First-principles data

With PET-MAD-S 1.6+D3(BJ) (machine-learned potential), we obtain for 8H-SiC (space group P6$_3$mc) (+0.8% [1$\bar{1}$00] uniaxial strain) an E$_{strain}$ of 0.933 meV/atom and a uniaxial stress (+ tensile, − compressive) of 3.527 GPa. Calculations on HfPtS$_4$ (space group P2/m) (biaxial ε$_∥$ = +0.8%, (100) plane) with PBE+D3(BJ) yield an E$_{strain}$ of 1.092 meV/atom and a mean in-plane stress (negative in compression) of 1.162 GPa. With PET-OMat-S (machine-learned potential), we obtain for Fe$_9$Pt$_2$Ge (space group Cmmm) (-1% [100] uniaxial strain) an E$_{strain}$ of 0.328 meV/atom and a uniaxial stress (+ tensile, − compressive) of -0.875 GPa. With PET-OMAD-S (machine-learned potential), we obtain for anatase-type SnO$_2$ (biaxial ε$_∥$ = -4.5%, (100) plane) an E$_{strain}$ of 59.76 meV/atom and a mean in-plane stress (negative in compression) of -16.84 GPa. Calculations on ordered GaTe$_{0.25}$Se$_{0.5}$S$_{0.25}$ (space group P3m1) (biaxial ε$_∥$ = -2.4%, (0001) plane) with RPBE+D3 yield an E$_{strain}$ of 10.26 meV/atom and a mean in-plane stress (negative in compression) of -2.673 GPa. Calculations on ordered Ga$_{0.5}$Al$_{0.5}$N (space group P3m1) (biaxial ε$_∥$ = +3%, (0001) plane) with GGA-PBE yield an E$_{strain}$ of 24.62 meV/atom and a mean in-plane stress (negative in compression) of 11.28 GPa. With PBE+D3(BJ), we obtain for AgCuF$_4$ (space group P2$_1$/c) ([001], [010] shear strain component = +1.2%) an E$_{strain}$ of -0.394 meV/atom and a shearing stress of 0.082 GPa. Calculations on CoPtNi$_2$Si$_4$ (space group Pm) (biaxial ε$_∥$ = -1.2%, (001) plane) with SevenNet-0 (machine-learned potential) yield an E$_{strain}$ of 2.282 meV/atom and a mean in-plane stress (negative in compression) of -2.387 GPa. With PET-OMat-S (machine-learned potential), we obtain for a sheet of MnBiSbTe4 (+1.2% biaxial strain in its plane) an E$_{strain}$ of 2.029 meV/atom and a mean in-plane 2D stress (positive = tensile) of 1.131 N/m. With GGA-PBEsol, we obtain for a sheet of Ga2TeSe (-1% uniaxial strain in its plane, at right angles to a shortest lattice vector) an E$_{strain}$ of 0.753 meV/atom and a σ$_{2D}$ (uniaxial, tensile positive) of -0.646 N/m. With PET-MAD-S 1.6 (machine-learned potential), we obtain for ordered AgTa$_{0.5}$Nb$_{0.5}$O$_3$ (space group R3) (biaxial ε$_∥$ = +1.5%, (0001) plane) an E$_{strain}$ of 4.382 meV/atom and a mean in-plane stress (negative in compression) of 3.629 GPa. With PET-OMat-S (machine-learned potential), we obtain for Hf$_2$Zr$_5$N$_7$ (space group C2/m) (biaxial ε$_∥$ = +1.2%, (010) plane) an E$_{strain}$ of 4.423 meV/atom and a mean in-plane stress (negative in compression) of 4.948 GPa.